| crystal | space group | theory | formation energy [eV/atom] |
|---|---|---|---|
| intermetallic SrIr2Zn | R-3m | SevenNet-l3i5 (machine-learned potential) | -0.15 |